- clean NiSi(010) surface (indexed in Pnma with b as the shortest axis), surface Ni atom (bonded to 4 Si, and to C and Zn of the adsorbate; 0.2 Å above the adsorbate-free surface's top heavy atom) beside reacted ZnMe2 (split into CH3Zn (on Ni and Si) and CH3 (on Si)), adsorbed at a surface density of 0.89 × 10¹⁴ per cm²: RPBE ΔSCF on r2SCAN+rVV10 geometries (remark: its lab check passed, but had no case like this; the thin slab distorts; the surface is metastable, as it has a lower form; other products may be lower) XPS chemical shift of Ni 2p3/2 from the substrate component -0.76 eV